DFT results

orthorhombic ordered Sr0.25Ca0.75S (Cmmm, orthorhombic) by r2SCAN -> electron density of states mass 0.89 m_e, effective density of conduction states at 300 K 2.1e+19 per cm³, distance to the next conduction band 0.02 eV, hole mass 0.90 m_e, hole density of states mass 1.6 m_e, effective density of valence states at 300 K 5.2e+19 per cm³
monoclinic InGaCrF6 (C2, monoclinic) by r²SCAN+U -> electron density of states mass 2.6 m_e, effective density of conduction states at 300 K 1e+20 per cm³, distance to the next conduction band of its spin 0.54 eV, distance to the conduction bottom of the other spin 0.32 eV, hole mass 26 m_e, hole density of states mass 13 m_e
triclinic Sr4Fe2WMoO12 (P-1, triclinic) by r²SCAN+U -> electron density of states mass 2.8 m_e, effective density of conduction states at 300 K 1.2e+20 per cm³, distance to the next conduction band of its spin 0.47 eV, hole mass 1.9 m_e, hole density of states mass 5.2 m_e, effective density of valence states at 300 K 3e+20 per cm³
ZnCoTe3O8 (C2) by r²SCAN+U -> electron density of states mass 4.9 m_e, effective density of conduction states at 300 K 2.8e+20 per cm³, distance to the next conduction band of its spin 0.06 eV, hole mass 9.5 m_e, hole density of states mass 6.5 m_e, effective density of valence states at 300 K 4.1e+20 per cm³
K2Ce2CoO6 (C2/m) by r²SCAN+U -> electron density of states mass 16 m_e, effective density of conduction states at 300 K 1.6e+21 per cm³, distance to the next conduction band of its spin 0.02 eV, distance to the conduction bottom of the other spin 0.01 eV, hole mass 7.5 m_e, hole density of states mass 4.3 m_e
monoclinic YAc2MoO6 (P21/c, monoclinic) by r²SCAN+U -> electron density of states mass 2.2 m_e, effective density of conduction states at 300 K 8e+19 per cm³, distance to the next conduction band of its spin 0.12 eV, hole mass 5.2 m_e, hole density of states mass 7.0 m_e, effective density of valence states at 300 K 4.7e+20 per cm³
tetragonal Cs3SiF7 (P4/mbm, tetragonal) by r2SCAN -> electron density of states mass 0.45 m_e, effective density of conduction states at 300 K 7.6e+18 per cm³, distance to the next conduction band 0.67 eV, hole mass 2.8 m_e, hole density of states mass 16 m_e, effective density of valence states at 300 K 1.6e+21 per cm³
orthorhombic SrAg2HfF8 (Pmmm, orthorhombic) by r2SCAN -> electron density of states mass 0.58 m_e, effective density of conduction states at 300 K 1.1e+19 per cm³, distance to the next conduction band 1.49 eV, hole mass 17 m_e, hole density of states mass 16 m_e, effective density of valence states at 300 K 1.5e+21 per cm³
rhombohedral Cs2RbAg3P2 (R-3m, rhombohedral) by r²SCAN+rVV10 -> electron density of states mass 0.60 m_e, effective density of conduction states at 300 K 1.2e+19 per cm³, distance to the next conduction band 0.16 eV, hole mass 1.6 m_e, hole density of states mass 4.6 m_e, effective density of valence states at 300 K 2.5e+20 per cm³
melilite-type La2Be2GeO7 by r2SCAN -> electron density of states mass 0.57 m_e, effective density of conduction states at 300 K 1.1e+19 per cm³, distance to the next conduction band 0.34 eV, hole mass 2.8 m_e, hole density of states mass 2.6 m_e, effective density of valence states at 300 K 1e+20 per cm³
monoclinic Ag2AtF·H2O (P21, monoclinic) by r²SCAN+rVV10 -> electron density of states mass 0.22 m_e, effective density of conduction states at 300 K 2.6e+18 per cm³, distance to the next conduction band 1.94 eV, hole mass 0.55 m_e, hole density of states mass 1.4 m_e, effective density of valence states at 300 K 4.3e+19 per cm³
monoclinic LiBaPrO3 (P21/m, monoclinic) by r2SCAN -> electron density of states mass 0.84 m_e, effective density of conduction states at 300 K 1.9e+19 per cm³, distance to the next conduction band 0.71 eV, hole mass 2.0 m_e, hole density of states mass 3.0 m_e, effective density of valence states at 300 K 1.3e+20 per cm³
ZnPdBr6 (C2/m) by r²SCAN+rVV10 -> electron density of states mass 0.81 m_e, effective density of conduction states at 300 K 1.8e+19 per cm³, distance to the next conduction band 0.23 eV, hole mass 1.5 m_e, hole density of states mass 1.8 m_e, effective density of valence states at 300 K 6.3e+19 per cm³
monoclinic C5H13ClN2O2S (P21/m, monoclinic) by r²SCAN+rVV10 -> electron density of states mass 1.1 m_e, effective density of conduction states at 300 K 3e+19 per cm³, distance to the next conduction band 0.47 eV, hole mass 4.2 m_e, hole density of states mass 9.1 m_e, effective density of valence states at 300 K 6.9e+20 per cm³
orthorhombic C14H8O3 (P21212, orthorhombic) by r²SCAN+rVV10 -> electron density of states mass 6.1 m_e, effective density of conduction states at 300 K 3.7e+20 per cm³, distance to the next conduction band 0.00 eV, hole mass 10 m_e, hole density of states mass 10 m_e, effective density of valence states at 300 K 8.1e+20 per cm³
tetragonal CaCm2S4 (I-42d, tetragonal) by r2SCAN -> electron density of states mass 0.98 m_e, effective density of conduction states at 300 K 2.4e+19 per cm³, distance to the next conduction band of its spin 0.12 eV, hole mass 0.60 m_e, hole density of states mass 1.2 m_e, effective density of valence states at 300 K 3.2e+19 per cm³
monoclinic Tl2PrNdS4 (P2/m, monoclinic) by r²SCAN+rVV10 -> electron density of states mass 1.8 m_e, effective density of conduction states at 300 K 6.1e+19 per cm³, distance to the next conduction band 0.02 eV, hole mass 0.36 m_e, hole density of states mass 0.37 m_e, effective density of valence states at 300 K 5.6e+18 per cm³
monoclinic NaAu(IO3)4 (P21/c, monoclinic) by r2SCAN -> electron density of states mass 13 m_e, effective density of conduction states at 300 K 1.2e+21 per cm³, distance to the next conduction band 0.00 eV, hole mass 7.7 m_e, hole density of states mass 8.5 m_e, effective density of valence states at 300 K 6.2e+20 per cm³
triclinic FeSn(BO3)2 (P-1, triclinic) by r²SCAN+U -> electron density of states mass 0.65 m_e, effective density of conduction states at 300 K 1.3e+19 per cm³, distance to the next conduction band of its spin 0.92 eV, hole mass 40 m_e, hole density of states mass 18 m_e, effective density of valence states at 300 K 2e+21 per cm³
trigonal SnB2O3F2 (P31m, trigonal) by r2SCAN -> electron density of states mass 2.5 m_e, effective density of conduction states at 300 K 9.9e+19 per cm³, distance to the next conduction band 1.14 eV, hole mass 1.7 m_e, hole density of states mass 2.9 m_e, effective density of valence states at 300 K 1.2e+20 per cm³
monoclinic RbSO2F (P21/m, monoclinic) by r2SCAN -> electron density of states mass 5.9 m_e, effective density of conduction states at 300 K 3.6e+20 per cm³, distance to the next conduction band 0.00 eV, hole mass 4.8 m_e, hole density of states mass 7.7 m_e, effective density of valence states at 300 K 5.4e+20 per cm³
Pb(NH3)2Cl2 (C2/m) by r²SCAN+rVV10 -> electron density of states mass 1.2 m_e, effective density of conduction states at 300 K 3.2e+19 per cm³, distance to the next conduction band 1.19 eV, hole mass 2.0 m_e, hole density of states mass 3.8 m_e, effective density of valence states at 300 K 1.9e+20 per cm³
monoclinic Ca3P4O13 (C2/c, monoclinic) by r2SCAN -> electron density of states mass 0.52 m_e, effective density of conduction states at 300 K 9.5e+18 per cm³, distance to the next conduction band 0.98 eV, hole mass 13 m_e, hole density of states mass 11 m_e, effective density of valence states at 300 K 9.3e+20 per cm³
monoclinic Pb2Cd3(SeO3)4I2 (P2/c, monoclinic) by r2SCAN -> electron density of states mass 0.54 m_e, effective density of conduction states at 300 K 1e+19 per cm³, distance to the next conduction band 0.32 eV, hole mass 4.1 m_e, hole density of states mass 5.5 m_e, effective density of valence states at 300 K 3.2e+20 per cm³